Computed values

With r2SCAN+U, we obtain for Y3NiAlO7 [P63] an atomic volume of 12.0 Å³ per atom.